Calculated properties

Task: estimate the MS-B86bl result for Sc3InO6 (R3).
Answer: median energy of the optical transitions 8.149 eV

Q: What does DFT-PBEsol give for MgSiO3 post-perovskite (Cmcm) (pressurized to 3 GPa)?
A: The median energy of the optical transitions is 13.00 eV.

Q: What does revM11 give for beta-CsSnBr3?
A: The median energy of the optical transitions is 10.76 eV.

Q: What does r²SCAN+D3(BJ) give for AgAuS (Ima2)?
A: The median energy of the optical transitions is 4.010 eV.

Q: What does mTASK give for CuPN2 (I-42d) (uniaxial strain ε = -2.4% along [001])?
A: The median energy of the optical transitions is 9.565 eV.

Task: estimate the DFT-PBEsol result for SrTa2O6 (P4/mmm) (+2% biaxial strain in the (001) plane, other dimensions held).
Answer: median energy of the optical transitions 5.904 eV, energy relative to the unstrained cell 15.90 meV/atom and mean in-plane stress, positive in tension 9.229 GPa

Task: estimate the DFT-r2SCAN result for SrW2Se6 (C2/m).
Answer: median energy of the optical transitions 2.371 eV

Task: estimate the TM result for ThRhAs (F-43m).
Answer: median energy of the optical transitions 2.810 eV